DFT results

amorphous InGaZnO₄ cooled from the melt at 3 K/ps, O atom (bonded to 3 Ga and 1 Zn; 3.45 Å from the defect) at an O vacancy holding one H (charge -1; as H on metal; the missing O was bonded to 2 In and 1 Ga; nearest metals Ga at 1.7 Å, In at 1.8 Å, In at 2.2 Å, Ga at 3.3 Å and Zn at 3.5 Å); r2SCAN (remark: not checked against measurements; a learned potential made the glass; it may ionize in a larger cell; metals trap two of the electrons, and in HSE06 such forms are almost never as stable as charge +1; without the cell's charged background, about 0.2 eV higher per unit of positive charge; with the core hole its sign may differ); initial-state O 1s core-level binding energy shift relative to the O average in the defect-free film 0.28 eV; defect-induced initial-state shift in the O 1s binding energy of the same atom -0.28 eV